DFT results

| compound | space group | theory | result |
|---|---|---|---|
| Sc2Zr3N4 | C2/m | r2SCAN | mass per unit volume 5.87 g/cm3; energy relative to competing phases 57 meV/atom; cohesive energy 6.75 eV per atom; total density of states (TDOS) at EF 0.37 per eV per atom |
| Rb2Bi4Se7 | No. 11 | r²SCAN+rVV10 | modulus of rigidity (G) 18 GPa; Young modulus 46 GPa |